Ru3HfSi4 [Pm] was studied in PBEsol, where its formation enthalpy equals -0.51 eV atom⁻¹.
Zn3HgS4 [R3m] was studied in AM05 (remark: doubtful: it includes the strain energy of another functional's geometry), where its formation enthalpy equals -0.52 eV atom⁻¹.
CoIrTi6 [I4/mmm] was studied in r2SCAN, where its formation enthalpy equals -0.39 eV atom⁻¹.
IrKTe2 [P-3m1] was studied in SevenNet-0 (machine-learned potential), where its formation enthalpy equals -0.55 eV atom⁻¹.